Within ωB97M-V/SMD//B3LYP-D4 with no outer waters, the [TeF(OH)3(H2O)] species in an aqueous medium (distorted square pyramidal, singlet) is found to have a partial charge on Te from IAO population analysis of 2.15 e, an IAO charge q(F) of the ligand atom of -0.72 e, an intrinsic atomic orbital (IAO) charge of the aqua ligand of 0.06 e, a mean IAO charge of the hydroxo ligands of -0.50 e and an intrinsic atomic orbital (IAO) charge of the most positive hydrogen of 0.421 e.

Within ωB97M-V/SMD//B3LYP-D4 with no outer waters, the [TeCl(OH)3(H2O)2] species in an aqueous medium (distorted octahedral, singlet) is found to have a partial charge on Te from IAO population analysis of 2.05 e, an IAO charge q(Cl) of the ligand atom of -0.72 e, a mean IAO partial charge on the H₂O ligands of 0.06 e, a mean IAO charge of the hydroxo ligands of -0.48 e and an intrinsic atomic orbital (IAO) charge of the most positive hydrogen of 0.421 e.

Within ωB97M-V/SMD//B3LYP-D4 with no outer waters, [TeOF2(OH)3]⁻ in aqueous solution (octahedral, singlet) is found to have a partial charge on Te from IAO population analysis of 2.86 e, an average net charge per F ligand from IAO population analysis of -0.65 e, a mean IAO charge of the hydroxo ligands of -0.48 e, an intrinsic atomic orbital (IAO) partial charge of the oxo ligand of -1.11 e and an intrinsic atomic orbital (IAO) charge of the most positive hydrogen of 0.416 e.

TeO2F(OH)3²⁻ (aq) (octahedral, singlet) was studied in ωB97M-V/SMD//B3LYP-D4 with no outer waters, where its partial charge on Te from IAO population analysis equals 2.78 e, its IAO charge q(F) of the ligand atom equals -0.70 e, its mean q_IAO per oxo ligand equals -1.19 e, its mean IAO charge of the hydroxo ligands equals -0.57 e and its intrinsic atomic orbital (IAO) charge of the most positive hydrogen equals 0.393 e.

Within ωB97M-V/SMD//B3LYP-D4 with no outer waters, [Te(HPO4)(OH)5]⁻ in aqueous solution (octahedral, singlet, ligand bound by 1 phosphoryl O, protonated at phosphoryl O; ligand, in any protonation state: phosphate) is found to have a partial charge on Te from IAO population analysis of 2.82 e, an intrinsic atomic orbital (IAO) charge of the HPO4 ligand of -1.46 e, a mean IAO charge of the hydroxo ligands of -0.47 e and an intrinsic atomic orbital (IAO) charge of the most positive hydrogen of 0.418 e.